Calculated properties

At the TASK on r2SCAN+rVV10 geometries level, Nb-doped 2H-MoS2 (P63/mmc) with 2% of Mo sites substituted (3.7×10²⁰ cm⁻³) (layered bulk crystal, periodic neutral dopants, pristine r2SCAN+rVV10 cell, no SOC) (remark: not checked against measurements) shows a doped-to-undoped band velocity ratio at the Fermi surface, corrected for supercell band folding of 0.98, an unfolded spectral weight at the Fermi level of 88 %, a Nb-projected weight of the band at EF of 3.4 % and a projected weight of the undoped band on the atom to be replaced, at the Fermi surface of 1.4 %.

According to harmonic transition-state theory on RPBE//rev-vdW-DF2, the reaction Rh(acac)(cod)* → Rh(CH3C(O)CHC(CH2)O)(cod)* + H* on Rh(111) precovered with 10.2 Si per nm² (1.57 nm² cell, acac: acetylacetonate, cod: 1,5-cyclooctadiene) (remark: a bond is so stretched that an adsorbate may be little more than its pieces; an adsorbed state may be short-lived; the barrier may be far too high, as the path may not begin at the reactant's lowest pose; only an estimate, as no saddle converged; may be too fast, as any rise to the separated fragments isn't counted) has a log10 of the rate constant of the forward reaction in s⁻¹ at 200 °C of -1.6, a log10 of the rate constant of the forward reaction in s⁻¹ at 300 °C of 0.8 and a log10 of the rate constant of the forward reaction in s⁻¹ at 400 °C of 2.4.